the 2H-LiNbS2 (0001) surface (against: TiO2) was studied in band alignment (HSE06, as a correction to r2SCAN+rVV10), where its HSE06 conduction band offset at the most stable surface relative to rutile TiO2 equals 4.07 eV, its hole barrier height from rutile TiO2 (HSE06) equals -6.21 eV and its min(CBO, VBO) with respect to rutile TiO2 (HSE06) equals -6.21 eV.